Computed values

According to ωB97X-D3(BJ), gaseous MoFCl5⁻ (doublet, anion of: pentachlorofluoromolybdenum) has a largest Cl-Mo-F angle of 180 degrees.